beta-Ga2O3, Pd(Ga) center, charge +1, on the Ga site with 6 O at 1.94 to 2.07 Å, atom: Ga with 6 O at 1.91 to 2.12 Å, 3.1 Å from the defect by r2SCAN ΔSCF (remark: such values missed their lab check, which had only other elements) => core-level Ga 2p binding-energy shift (relative to the same site in the perfect crystal) 0.40 eV, core-level Ga 2p binding-energy shift (relative to the mean over Ga's sites in the perfect crystal) 0.36 eV, initial-state part of the Ga 2p shift (relative to the same site in the perfect crystal) 0.45 eV, final-state (screening) part of the Ga 2p shift (relative to the same site in the perfect crystal) -0.05 eV